Simulation summary

a single Ni adatom at a B step (with a triangular microfacet) of Co(0001) was studied in transition-state theory on r2SCAN+rVV10 with RPBE's prefactor (remark: this method missed its lab check on barriers; the prefactor is assumed, and may be tenfold off; only a scale, as the barrier is under 3 kT), where its exchange rate per path for step descent at 25 °C equals 3.3e+11 s⁻¹, its exchange rate per path for step descent at 100 °C equals 5e+11 s⁻¹, its exchange rate per path for step descent at 250 °C equals 8e+11 s⁻¹ and its exchange rate per path for step descent at 400 °C equals 1e+12 s⁻¹.

isolated In(ads) at step B (triangular microfacet) of Pd(111) was studied in transition-state theory on r2SCAN+rVV10 with PBEsol's prefactor (remark: this method missed its lab check on barriers; the slab's magnetism may be an artefact; the prefactor is assumed, and may be tenfold off), where its exchange rate per path for step descent at 25 °C equals 5.7e+06 s⁻¹, its exchange rate per path for step descent at 100 °C equals 6.9e+07 s⁻¹, its exchange rate per path for step descent at 250 °C equals 1.2e+09 s⁻¹ and its exchange rate per path for step descent at 400 °C equals 5.7e+09 s⁻¹.

Within transition-state theory on PBEsol with r2SCAN+rVV10's prefactor, a single In adatom at a close-packed step of Al(100) (remark: the same calculation in r2SCAN+rVV10 missed its lab check on barriers; the prefactor is assumed, and may be tenfold off) is found to have an exchange rate per path for step descent at 25 °C of 4.4 s⁻¹, an exchange rate per path for step descent at 100 °C of 950 s⁻¹, an exchange rate per path for step descent at 250 °C of 430000 s⁻¹ and an exchange rate per path for step descent at 400 °C of 1.3e+07 s⁻¹.

Within transition-state theory on r2SCAN+rVV10, a single Rh adatom at a close-packed step of Ag(100) (remark: this method missed its lab check on barriers; the adatom is metastable, as it's lower once it enters or rearranges the surface; the prefactor is assumed, and may be tenfold off) is found to have an exchange rate per path for step descent at 25 °C of 5.5e+06 s⁻¹, an exchange rate per path for step descent at 100 °C of 8.2e+07 s⁻¹, an exchange rate per path for step descent at 250 °C of 1.8e+09 s⁻¹ and an exchange rate per path for step descent at 400 °C of 9.9e+09 s⁻¹.